DFT results

Within transition-state theory on rev-vdW-DF2//r2SCAN+rVV10, the reaction O-H* + Hf(NMe2)4 → O-Hf(NMe2)3* + HNMe2 (Hf(NMe2)4 = tetrakis(dimethylamido)hafnium) at a full inhibitor layer of butyl(dimethylamino)dimethylsilane (bound by SiMe2(nBu)(NMe2) + H* → SiC6H15* + C2H7N; 2.5 per nm²) on amorphous HfO2 with 6.7 OH per nm² (1.19 nm² cell, gas at 10 Pa) (remark: not checked against measurements; a surface atom is drawn up, over an unknown barrier; an unconfirmed saddle; one patch of a glass that a learned potential made; the separated products may be too high; with estimated vibrations) is found to have a log10(r$_{net}$ / s⁻¹) per site at 150 °C, competing reactions neglected of -32.4, a log10(r$_{net}$ / s⁻¹) per site at 250 °C, competing reactions neglected of -27.2 and a log10(r$_{net}$ / s⁻¹) per site at 350 °C, competing reactions neglected of -23.7. Within rev-vdW-DF2//r2SCAN+rVV10, the reaction SiH3(NSi2H6) → SiH2(NSi2H6)* + H* at a full inhibitor layer of butanethiol (bound by BuSH → C4H9S* + ½ H2; 6.1 per nm²) on bare (111) face of copper (cell footprint 1.48 nm²) (remark: not checked against measurements; a surface atom is drawn up, over an unknown barrier; from a constrained structure, not a true saddle) is found to have a TS energy relative to separated reactants of 2.79 eV, an activation energy from the adsorbed state of 3.11 eV and a transition-state energy difference between the inhibited and uninhibited surfaces (inhibited − uninhibited, each at its best site) of 3.32 eV. The reaction SiMe2(C2H4CF3)(NMe2) → C7H15F3NSi* + H* (by C-H scission, with the H going to the surface's N; SiMe2(C2H4CF3)(NMe2) = (dimethylamino)dimethyl(3,3,3-trifluoropropyl)silane) on pristine TiN(100) (cell footprint 1.16 nm²) was studied in optB88-vdW//r2SCAN+rVV10 (remark: r2SCAN+rVV10 missed its lab check on barriers; crowded by its periodic images), where its activation energy from the adsorbed state equals 1.16 eV and its TS energy relative to separated reactants equals -0.22 eV. The reaction C7H18NSi* → CH2* + C6H16NSi* at a full inhibitor layer of (diethylamino)trimethylsilane (bound by SiMe3(NEt2) → SiC7H18N* + ½ H2; 2.0 per nm²) on bare W(110) (1.48 nm² cell) was studied in r2SCAN+rVV10 (remark: this method missed its lab check on layers' densities and losses), where its activation energy equals 0.14 eV. Tetrakis(ethylmethylamido)hafnium adsorbed on amorphous SiO2 with 4.1 F per nm² (1.45 nm² cell) was studied in transition-state theory on HSE06-D3(BJ)//r2SCAN+rVV10 (remark: not checked against measurements; one patch of a glass that a learned potential made; the slab has a lower form), where its Arrhenius activation energy for molecular desorption (250 °C) equals 1.09 eV, its 150 °C rate constant for desorption as the intact molecule, as log10(k/s⁻¹) equals 8.7, its 250 °C rate constant for desorption as the intact molecule, as log10(k/s⁻¹) equals 11.2 and its 350 °C rate constant for desorption as the intact molecule, as log10(k/s⁻¹) equals 12.8. HfCl4 adsorbed on a full inhibitor layer of methanesulfonic acid (bound by MeSO3H → CH3SO3* + ½ H2; 5.7 per nm²) on bare (0001) face of ruthenium (cell footprint 1.57 nm²) was studied in transition-state theory on r2SCAN+rVV10 (remark: not checked against measurements; with estimated vibrations), where its log10(ν$_{des}$ / s⁻¹) for desorption of the intact molecule at 250 °C equals 17.6.